Calculated properties

Calculations on AgCu₈ (space group P-31m) (-0.5% strain applied along the [1-100] axis) with WC yield a calculated electronic band gap of 0.00 eV. With BLYP, we obtain for 1T-PdSe₂ a DOS near E_F (about ±0.2 eV) of 0.417 states/eV per atom and a Fermi velocity averaged over the Fermi surface of 5.734 10⁵ m/s. Calculations on In₅AlN₄P₂ (space group P3m1) with OFR2 yield a calculated electronic band gap of 0.00 eV. With MACE-MPA-0 (machine-learned potential), we obtain for HfTi₃Si₂C₆ (space group P3m1) a heat of formation of -0.11 eV atom⁻¹.